Computed values

When Rh(i) in corundum (Al2O3) (charge 0, spin 1/2, about C1 symmetry, nucleus: O with 4 Al at 1.89 to 2.01 Å and 1 Rh at 2.41 Å, 2.41 Å from the atom with the most spin) is calculated with PBEsol on HSE06 geometries (remark: the sign means little, as η is near 1), the electric quadrupole interaction constant eQV_zz/h of O-17 is -1.36 MHz.
We ran HSE06 on the (Nb(Hf) + Al(Hf)) complex in baddeleyite-type HfO2 (charge -1, spin 1/2, about C1 symmetry, nucleus: O with 1 Al at 2.10 Å, 2 Hf at 2.15 to 2.35 Å and 1 Nb at 2.24 Å, 2.24 Å from the atom with the most spin) (remark: the sign means little, as η is near 1) and found that its electric quadrupole interaction constant eQV_zz/h of O-17 is 1.55 MHz and its asymmetry parameter of the electric-field-gradient (EFG) tensor is 0.99.
When the (V(O) + Ta(Hf)) complex in HfO4Zr (No. 7) (polar orthorhombic phase, Hf and Zr in alternate (001) planes, charge 0, spin 1/2, on the O site with 2 Hf and 2 Zr at a mean 2.19 Å, about C1 symmetry, nucleus: O with 2 Zr at 2.02 to 2.18 Å and 1 Hf at 2.08 Å, 3.5 Å from the atom with the most spin) is calculated with r2SCAN on HSE06 geometries, the electric quadrupole interaction constant eQV_zz/h of O-17 is 1.58 MHz and the site spin magnetisation (Voronoi-cell integration) is 0.036 electrons.